Computed values

When a neutral palladium-site vacancy (next to 2 Fe, 8 Pd and 2 Ti) in hexagonal Ti3FePd12 [P-6m2, no. 187] (48-atom supercell, elemental reference states) is calculated with MS0 (remark: doubtful: it includes the strain energy of another functional's geometry), the ΔE_f is 1.98 eV.

We ran AM05 on a neutral hafnium-site vacancy (next to 6 C) in cubic Hf4BC3 [Pm-3m, no. 221] (32-atom supercell, elemental reference states) (remark: doubtful: it includes the strain energy of another functional's geometry) and found that its ΔE_f is 10.05 eV.

When a neutral Ru vacancy in a sheet of RuTlOCl4 (28-atom cell, from the pure elements) is calculated with GGA-PBEsol (remark: doubtful: the cell isn't fully relaxed), the ΔE_f is 5.09 eV.

We ran PET-OMat-S (machine-learned potential) on a neutral P-on-Ni antisite in HfNi4P2 [P42/mnm] (28-atom cell, from the pure elements) and found that its ΔE_f is 1.55 eV.

When a neutral hafnium-site vacancy in tetragonal Hf2TiGe2 [P4/mbm, no. 127] (30-atom supercell, elemental reference states) is calculated with HSE (remark: doubtful: it includes the strain energy of another functional's geometry), the ΔE_f is 3.39 eV.

We ran rVV10 on the neutral tin self-interstitial in rhombohedral Sr2SnI6 [R-3m, no. 166] (36-atom supercell, elemental reference states) and found that its ΔE_f is 2.58 eV.

We ran r2SCAN+SOC on a neutral rhodium-site vacancy in tetragonal SrRh2SiGe [I4mm, no. 107] (25-atom supercell, elemental reference states) and found that its ΔE_f is 2.43 eV.

When a neutral ruthenium-site vacancy in monoclinic Li2MgRuO4 [P2/m, no. 10] (32-atom supercell, elemental reference states) is calculated with MACE-MPA-0 (machine-learned potential), the ΔE_f is 2.93 eV.

We ran r2SCAN+D3(BJ) on a neutral zirconium-site vacancy in monoclinic ordered MgZr0.5Ti0.5N2 [P2/m, no. 10] (48-atom supercell, elemental reference states) and found that its ΔE_f is 11.39 eV.

When a neutral tellurium-site vacancy (next to 1 Hf and 2 Zr) in monoclinic ordered Hf0.75Zr0.25S1.25Te0.75 [Pm, no. 6] (24-atom supercell, elemental reference states) is calculated with BEEF-vdW (remark: doubtful: it includes the strain energy of another functional's geometry), the ΔE_f is 2.44 eV.

When a neutral tellurium-site vacancy (site 2 of 5) in monoclinic ordered Mg0.2Hg0.8Te [Cm, no. 8] (30-atom supercell, elemental reference states) is calculated with PET-MAD-S 1.6 (machine-learned potential), the ΔE_f is 1.58 eV.

When a neutral carbon-site vacancy (site 1 of 3) in monoclinic CrTi3C3N [Cm, no. 8] (32-atom supercell, elemental reference states) is calculated with MACE-MPA-0 (machine-learned potential) (remark: doubtful), the ΔE_f is 0.81 eV.

We ran LDA on a neutral Cd-on-Zn antisite (site 3 of 5) in Mg2CdZn5O8 [P3m1] (64-atom cell, from the pure elements) (remark: doubtful: it includes the strain energy of another functional's geometry) and found that its ΔE_f is 1.03 eV.

When a neutral niobium-site vacancy in hexagonal NbAuAl [P6_3/mmc, no. 194] (36-atom supercell, elemental reference states) is calculated with MS0 (remark: doubtful: it includes the strain energy of another functional's geometry), the ΔE_f is 1.14 eV.

When a neutral tantalum-site vacancy in tetragonal Ta2Nb [I4/mmm, no. 139] (27-site supercell, μ_Nb at the Nb-rich limit) is calculated with SevenNet-l3i5 (machine-learned potential), the ΔE_f is 2.82 eV.

When a neutral cobalt-on-copper antisite defect in tetragonal CuCoAs [P4/nmm, no. 129] (24-atom supercell, elemental reference states) is calculated with HSE (remark: doubtful: it includes the strain energy of another functional's geometry), the ΔE_f is 0.06 eV.

We ran r²SCAN on a neutral platinum-site vacancy (next to 4 Mg, 4 Pt and 4 Zr) in tetragonal Mg2ZrPt3 [P4/mmm, no. 123] (24-atom supercell, elemental reference states) and found that its ΔE_f is 2.52 eV.

When a neutral Sn-on-Ge antisite (next to 4 Sn) in Si7Ge3Sn4 [P1] (28-atom cell, from the pure elements) is calculated with MACE-MPA-0 (machine-learned potential), the ΔE_f is 0.24 eV.

When a neutral titanium-on-molybdenum antisite defect (next to 6 Mo and 2 Ti) in tetragonal TiMo8 [I4/mmm, no. 139] (27-site supercell, μ_Ti at the Ti-rich limit) is calculated with PET-OMAD-S (machine-learned potential), the ΔE_f is -0.35 eV.

We ran r²SCAN on a neutral selenium-site vacancy (site 2 of 3) in monoclinic ordered PbSe0.75Te0.25 [C2/m, no. 12] (32-atom supercell, elemental reference states) and found that its ΔE_f is 2.56 eV.

When a neutral H interstitial in Zr3PdAu2Zn3 [P-62m] (27-atom cell, from the pure elements) is calculated with r²SCAN (remark: doubtful: it includes the strain energy of another functional's geometry), the ΔE_f is 0.01 eV.

When a neutral silicon-site vacancy (next to 3 Si and 1 Sn) in rhombohedral ordered Sn0.6Ge0.1Si0.3 [R3m, no. 160] (30-atom supercell, elemental reference states) is calculated with r²SCAN, the ΔE_f is 1.87 eV.

We ran SG4 on a neutral rhodium-site vacancy (next to 2 Ga, 8 Rh and 2 V) in tetragonal VRh6Ga [P4/mmm, no. 123] (32-atom supercell, elemental reference states) (remark: doubtful: it includes the strain energy of another functional's geometry) and found that its ΔE_f is 2.54 eV.

We ran PET-OMat-S (machine-learned potential) on a neutral Ca interstitial in Ca3FeN3 [P63/m] (28-atom cell, from the pure elements) and found that its ΔE_f is 1.56 eV.

When a neutral titanium-site vacancy in trigonal Sr3Ti2AlO9 [P-3m1, no. 164] (45-atom supercell, elemental reference states) is calculated with r²SCAN, the ΔE_f is 17.22 eV.

When a neutral rhodium-on-yttrium antisite defect in trigonal Y2RhGa6 [P-3, no. 147] (27-atom supercell, elemental reference states) is calculated with WC (remark: doubtful: it includes the strain energy of another functional's geometry), the ΔE_f is 1.97 eV.

We ran MACE-MPA-0 (machine-learned potential) on a neutral Zr vacancy (site 1 of 2) in Hf2Zr2NbS10 [P3m1] (45-atom cell, from the pure elements) (remark: doubtful: it includes the strain energy of another functional's geometry) and found that its ΔE_f is 7.22 eV.

We ran r2SCAN+SOC on a neutral zinc-on-lanthanum antisite defect (14-fold site) in tetragonal ordered Mg0.75Zn0.25La [P4/mmm, no. 123] (32-atom supercell, elemental reference states) (remark: doubtful: it includes the strain energy of another functional's geometry) and found that its ΔE_f is 0.88 eV.

When a neutral copper-on-uranium antisite defect in cubic UCu5 [F-43m, no. 216] (24-site supercell, μ_U at the U-rich limit) is calculated with PET-OMat-S (machine-learned potential), the ΔE_f is 0.36 eV.

When a neutral gallium-site vacancy (site 3 of 3) in tetragonal Ba2ZnIn3Ga4 [P-4m2, no. 115] (30-atom supercell, elemental reference states) is calculated with HSE (remark: doubtful: it includes the strain energy of another functional's geometry), the ΔE_f is 1.18 eV.

When a neutral Ta-on-W antisite (site 1 of 3) in TaW3SSe7 [P3m1] (36-atom cell, from the pure elements) is calculated with rVV10, the ΔE_f is -0.72 eV.

We ran r²SCAN on the neutral nickel self-interstitial in triclinic Zr2TiPd2Ni2As4 [P1, no. 1] (33-atom supercell, elemental reference states) and found that its ΔE_f is 0.31 eV.